Simulation summary

α-cristobalite SiO2(101) with 4.9 single silanols per nm², band of the O-H stretch of weakly hydrogen-bonded OH bonded to Si (the lower in wavenumber of 2 such; one mode per cell) at the reacting site before the step Mg-O-H* + Hf(NMe2)4 → Mg-O-Hf(NMe2)3* + HNMe2 (earlier: MgCp2 binds at O-H and loses Cp as CpH, then H2O replaces the grafted group's Cp with OH, releasing CpH), 1.6 nm² cell; r2SCAN+rVV10 (remark: such values missed their lab check in r2SCAN+rVV10; other bonds also changed, which the equation doesn't show; rough for a hydrogen-bonded group); Morse-corrected vibrational frequency 3433 1/cm